We ran HSEsol on C14H14N4O4 (P-1) (at 0.5 GPa) and found that its calculated smallest direct gap is 3.130 eV.